First-principles data

* CaMoO3 (Pnma): r²SCAN+U free energy of adsorbed OH -0.59 eV, overpotential of oxygen evolution 1.42 V, free energy of the step from OH to O 0.59 eV, distance from 1.6 eV of the free energy of the step from OH to O 1.01 eV